Calculated properties

LaGe<sub>2</sub>Al<sub>2</sub> in I4/mmm, tetragonal by GGA-PBEsol -> enthalpy of formation -0.45 eV atom⁻¹
Ti<sub>3</sub>WRu<sub>4</sub> in P4/mmm, tetragonal by PET-OMat-S (machine-learned potential) -> enthalpy of formation -0.50 eV atom⁻¹
CsKPdBr<sub>4</sub> in I-4m2, tetragonal by AM05 -> enthalpy of formation -1.22 eV atom⁻¹
LuYO<sub>3</sub> in P2/m, monoclinic by r2SCAN+D3(BJ) (remark: doubtful: it includes the strain energy of another functional's geometry) -> enthalpy of formation -3.86 eV atom⁻¹
Bi3SbSe2Te4 in R3m by vdW-DF-cx (remark: doubtful: it includes the strain energy of another functional's geometry) -> enthalpy of formation -0.25 eV atom⁻¹
Cu<sub>2</sub>ZnSiS<sub>2</sub>Se<sub>2</sub> in Fmm2, orthorhombic by DFT-LDA -> enthalpy of formation -0.54 eV atom⁻¹
TiCuAl<sub>2</sub> in P4/mmm, tetragonal by OFR2 -> enthalpy of formation -0.40 eV atom⁻¹
CaIn<sub>2</sub>Ga<sub>2</sub> in P-3m1, trigonal by r²SCAN -> enthalpy of formation -0.29 eV atom⁻¹
GaSbSeTe<sub>2</sub> in C2/m, monoclinic by rVV10 -> enthalpy of formation -0.22 eV atom⁻¹
CdZn<sub>4</sub>Te<sub>5</sub> in I-4m2, tetragonal by PET-MAD-S 1.6 (machine-learned potential) -> enthalpy of formation -0.59 eV atom⁻¹
SrCu<sub>3</sub>Ag<sub>2</sub> in P6/mmm, hexagonal by OFR2 -> enthalpy of formation -0.05 eV atom⁻¹
SnZnSe<sub>2</sub> in P6<sub>3</sub>mc, hexagonal by DFT-LDA -> enthalpy of formation -0.43 eV atom⁻¹